r²SCAN run on Sc6Sn2Si (space group P-62m) finished: plasma frequency ωp = 1.64 eV, root mean square (RMS) electron velocity on the Fermi surface = 2.26 ×10⁵ m/s, ρ0λ product = 45.5 ×10⁻¹⁶ Ω m², lowest free-carrier plasma energy = 1.16 eV, largest principal value of ωp = 2.32 eV, ρ0λ along the best axis = 22.4 ×10⁻¹⁶ Ω m²
r²SCAN run on YAgSb2 (space group P4/nmm) finished: ρλ along the worst axis = 76.6 ×10⁻¹⁶ Ω m²
r²SCAN+rVV10 shifted to the HSE06 gap run on Ba3VS5 (space group Pnma) finished: n∞ = 2.30, high-frequency dielectric constant ε∞ = 5.31, 589 nm refractive index = 2.46, birefringence Δn at long wavelengths = 0.037, birefringence Δn at 589 nm = 0.062, direct absorption onset at α = 1 μm⁻¹ = 1.97 eV
r²SCAN+U run on LiMn(SO4)(OH) (space group P21/c) finished: per-atom electron population of the occupied Mn(3d) states = 5.2, normalized first moment of the occupied Mn 3d projected density of states about the VBM = -2.28 eV, per-atom electron population of the occupied H(1s) states = 0.3, normalized first moment of the occupied H 1s projected density of states about the VBM = -6.85 eV, per-atom electron population of the occupied S(3p) states = 1.2, normalized first moment of the occupied S 3p projected density of states about the VBM = -7.93 eV
r²SCAN run on MnPdAl2 (space group P4/mmm) finished: real permittivity ε′ at 633 nm = 0.43, dielectric loss factor ε″ at 633 nm wavelength = 8.3
r²SCAN run on Y3NiHg2In3 (space group P-62m) finished: density of states at the Fermi level = 0.41 per eV per atom
r²SCAN run on YRh2Ga (space group Fm-3m) finished: interband imaginary permittivity ε″ at 0.5 eV = 59, interband imaginary permittivity ε″ at 0.75 eV = 52, interband imaginary permittivity ε″ at 1 eV = 43, interband imaginary permittivity ε″ at 1.25 eV = 36, interband imaginary permittivity ε″ at 1.5 eV = 32, interband imaginary permittivity ε″ at 2 eV = 11
r²SCAN run on ReTc (space group P-6m2) finished: 5d-projected local density of states at the Fermi level per eV per rhenium atom = 0.62, 4d-projected local density of states at the Fermi level per eV per technetium atom = 0.80